Computed values

With transition-state theory on r2SCAN+rVV10, we obtain for the reaction nPrCOOH → C4H7O2* + H* (by O-H scission, opening one of the surface's Si-O bonds; nPrCOOH = butanoic acid) on amorphous SiO₂ with 4.1 OH/nm² (1.45 nm² cell, gas at 10 Pa) (remark: this method missed its lab check on sticking probabilities; one patch of a glass that a learned potential made; the slab has a lower form; with estimated vibrations) a log10(ν / s⁻¹) of the reaction out of the adsorbed state at 250 °C of 12.6 and a log10(k/s⁻¹) from the adsorbed state at 250 °C of 1.7.
Calculations on a substitutional oxygen impurity at the carbon site (O_C) in 3C-SiC (#216) with r2SCAN with HSE06 band edges (remark: a further charge may be stable) yield a q_max (stable charge states) of 2 e and a minimum stable charge state of 0.00 e.
With DD-PBE0 on r2SCAN geometries, we obtain for a-SiO₂ (low density) containing one interstitial Mg atom (charge +1, Fermi level at mid-gap, mean over cells' lowest sites) (remark: not checked against measurements; the glass is a bond-switching model) a solution energy relative to an isolated Mg atom of -1.41 eV.
With r2SCAN+rVV10, we obtain for a 4-atom Cu cluster on monolayer 1T-PtSe2 (lowest heaped or upright form) a minimum Cu–Cu distance within the cluster of 2.28 Å, a min. distance to a surface selenium atom of 2.44 Å, a Q_Bader of the cluster of 0.75 e, a sum of the Hirshfeld spin moments of the cluster atoms of 0.0 Bohr magnetons and an E_adh, frozen free-cluster reference (positive = bound) of 3.86 eV.
With DFT (r2SCAN), we obtain for an O atom (neighbours Ga at 1.85 Å (which has 4 O), Zn at 1.91 Å (4 O), Zn at 2.05 Å (5 O), Zn at 2.08 Å (5 O)) in amorphous 2:1:2 indium-gallium-zinc oxide (defect-free, quenched sample 3) (remark: not checked against measurements; a learned potential made the glass) an initial-state O 1s core-level binding energy shift relative to the O average in the defect-free film of 0.17 eV.
With DFT (r2SCAN), we obtain for an H atom (of a hydroxyl; nearest O at 0.963 and 2.88 Å; its O has In at 2.15 Å (which has 6 O), In at 2.23 Å (5 O)) at interstitial H (charge -1; as a hydroxyl; nearest metals In at 2.7 Å, In at 2.8 Å, Ga at 3.2 Å, In at 3.5 Å and Zn at 3.5 Å) in InGaZnO₄ (amorphous, quench rate = 270 K/ps) (remark: such values missed their lab check, which had only other elements; a learned potential made the glass; it may ionize in a larger cell; metals trap two of the electrons, and in HSE06 such forms are almost never as stable as charge +1) a ²H NMR quadrupolar coupling parameter C_Q of 0.318 MHz and a ηQ of 0.03.
Calculations on a single gas-phase pair of neutral Se and Ta atoms (lowest electronic state found, spin-unrestricted) with scalar-relativistic r2SCAN yield a Nα − Nβ at R = 0.8 Å of 1, a Nα − Nβ at R = 0.9 Å of 1, a Nα − Nβ at R = 1 Å of 1, a Nα − Nβ at R = 1.1 Å of 1, a Nα − Nβ at R = 1.2 Å of 3 and a Nα − Nβ at R = 1.3 Å of 3.
With RPBE, we obtain for diffusion of the Al vacancy along the Σ3 (112)[1-10] symmetric tilt grain boundary in L12 Al3Sc (remark: not checked against measurements) a segregation energy referenced to the identical defect in bulk Al₃Sc (negative values favor segregation) of -0.19 eV.
Calculations on an O atom (in ClMoO2; bonded to Mo, and to 3 Mo of the surface; one of 2 alike) of reacted MoO2Cl2 (split into ClMo (on Mo), 2 × O (on Mo) and Cl (on Mo)) on bare (110)-oriented molybdenum surface (coverage 0.89 per nm²) with PBEsol ΔSCF on r2SCAN+rVV10 geometries (remark: not checked against measurements; other products may be lower) yield an O 1s CLS vs. Mo-bonded O in gas-phase MoO₂Cl₂ (WF of the adsorbate-free surface added) of -2.90 eV.
Calculations on the gas-phase dissociative ionization e⁻ + AlH2(SMe) → AlH2⁺ + SMe + 2 e⁻ with B2GP-PLYP-D3(BJ)//ωB97X-D3(BJ) (remark: not checked against measurements) yield a thermodynamic threshold (T = 0 K) of 10.91 eV.
Calculations on S on Si's site in zinc-blende SiGe (F-43m) (an ordered alloy, net spin 1 μB at charge +1 and 0 μB at charge 0) with HISS (remark: such values missed their lab check) yield an Eem for electron capture at q = +1 (vertical, if radiative) of 0.28 eV, a vertical photoionisation energy for electron release from charge state 0 of 0.34 eV, a vertical transition energy for radiative hole capture, initial charge state 0 of 1.01 eV and a vertical valence-band-to-defect transition energy, initial charge +1 of 1.07 eV.
With ωB97M-V/SMD//B3LYP-D4, we obtain for the transition state in the aqueous cleavage of the Si-H bond of Si(SiH3)3-H (a cluster model of silicon) by HF with acetic acid (3 further explicit waters, etchant at 1 mol/L, its parts already together, direct path with no adduct; at this point: Si-F forms, Si-H breaks and 5 H transfers) a Wiberg bond order between the central Si and the leaving H of 0.40, an IAO atomic charge at the Si centre of 0.38 e, an IAO-derived partial atomic charge on the H being displaced of -0.30 e and a WBI of the forming Si–F bond of 0.37.